Task: estimate the HSE06 result for the Σ59 (7-13)[11-2] symmetric tilt grain boundary in diamond-cubic Si (remark: not checked against measurements).
Answer: grain boundary energy 0.760 J/m2

Task: estimate the r2SCAN result for the Σ29 (520)[001] symmetric tilt grain boundary in CsCl-type RuAl (remark: not checked against measurements; a lower structure may exist).
Answer: grain boundary energy 1.417 J/m2 and excess volume per unit interface area 0.29 Å